First-principles data

1. MnFe [Pm-3m]: DFT-r2SCAN (remark: doubtful: the average over energy may be far from the value at the Fermi level itself, and can even change the other way) density of states within about 0.4 eV of the Fermi level 1.001 states/eV per atom
2. LaMnSi<sub>2</sub> [Cmcm], neutral Mn<sub>i</sub> center, 32-atom simulation cell: DFT-r2SCAN density of states within about 0.4 eV of the Fermi level 0.429 states/eV per atom, spin polarisation near the Fermi level -16.23 %, net spin moment of the cell 17.35 μB, largest spin moment on one atom 2.169 μB
3. fluorite-type CoSi<sub>2</sub>, neutral Co<sub>i</sub> center, 24-atom simulation cell: DFT-r2SCAN density of states within about 0.4 eV of the Fermi level 0.321 states/eV per atom
4. SrZn<sub>13</sub> [Fm-3c], neutral Sr<sub>i</sub> center, 28-atom simulation cell: PW91 density of states within about 0.4 eV of the Fermi level 0.246 states/eV per atom
5. TaNbCN [I-4m2]: DFT (LDA) density of states within about 0.4 eV of the Fermi level 0.405 states/eV per atom
6. W<sub>4</sub>As<sub>4</sub>I<sub>3</sub>Br [Pm]: rev-vdW-DF2 density of states within about 0.4 eV of the Fermi level 0.485 states/eV per atom, energy of mixing from WAsI and WAsBr in the Pm structure -7.345 meV/atom
7. Co2PtPdSi4 [Pm], neutral Co vacancy (next to 2 Co, 2 Pt and 6 Si), 32-atom cell: DFT-r2SCAN density of states within about 0.4 eV of the Fermi level 0.279 states/eV per atom
8. Ti<sub>3</sub>InO<sub>6</sub> [R3]: DFT-PBE density of states within about 0.4 eV of the Fermi level 0.563 states/eV per atom, spin polarisation near the Fermi level 65.78 %, largest spin moment on one atom 0.694 μB, energy of mixing from In2O3 and Ti2O3 in the R-3c structure 91.48 meV/atom
9. Ti<sub>4</sub>Si<sub>3</sub>Ge [Fmmm], neutral v<sub>Si</sub> center (next to 4 Si and 8 Ti), 32-atom simulation cell: AM05 density of states within about 0.4 eV of the Fermi level 0.732 states/eV per atom
10. Hf<sub>2</sub>Zr<sub>3</sub>NbN<sub>6</sub> [P3m1]: DFT-PBEsol density of states within about 0.4 eV of the Fermi level 0.285 states/eV per atom
11. ZrTiN<sub>2</sub> [R-3m], neutral B<sub>i</sub> center, 32-atom simulation cell: DFT-PBEsol density of states within about 0.4 eV of the Fermi level 0.323 states/eV per atom
12. Si<sub>7</sub>C [Cm], neutral C<sub>Si</sub> center (site 3 of 7), 32-atom simulation cell: GFN1-xTB (tight binding) density of states within about 0.4 eV of the Fermi level 0.198 states/eV per atom
13. MgMnMo<sub>2</sub>N<sub>4</sub> [P-3m1], Cd<sub>Mg</sub> center, site fraction 1/4: DFT-PBEsol density of states within about 0.4 eV of the Fermi level 0.294 states/eV per atom, spin polarisation near the Fermi level -1.47 %, net spin moment of the cell 7.405 μB, largest spin moment on one atom 1.680 μB
14. Hf<sub>3</sub>ZrN<sub>4</sub> [I4/mmm], neutral v<sub>N</sub> center (next to 4 Hf and 2 Zr), 32-atom simulation cell: WC density of states within about 0.4 eV of the Fermi level 0.316 states/eV per atom
15. TaNbW<sub>2</sub>S<sub>8</sub> [Imm2], neutral v<sub>W</sub> center, 24-atom simulation cell: vdW-DF-C09 density of states within about 0.4 eV of the Fermi level 0.515 states/eV per atom
16. La<sub>6</sub>In<sub>2</sub>CO [P4/mmm]: DFT-PBEsol density of states within about 0.4 eV of the Fermi level 0.649 states/eV per atom